| Compound | Space group | Method | Result |
|---|---|---|---|
| tetragonal Sc3BC3 | #123 | DFT-r2SCAN | NN B–C separation 1.45 Å; NN Sc–C separation 2.17 Å |
| monoclinic Sc2AuSi2 | #12 | DFT-r2SCAN | nearest-neighbour Si–Si distance 2.33 Å; NN Au–Si separation 2.47 Å; NN Sc–Si separation 2.77 Å |
| triclinic C16H32N4O8S2 | #2 | r2SCAN+rVV10 | NN H–O separation 0.97 Å; NN H–N separation 1.02 Å; NN C–H separation 1.08 Å; nearest-neighbour C–C distance 1.37 Å; NN O–S separation 1.46 Å |
| trigonal NaTlReBr6 | #163 | r2SCAN+rVV10 | NN Re–Br separation 2.52 Å; NN Na–Br separation 2.92 Å; NN Tl–Br separation 3.22 Å |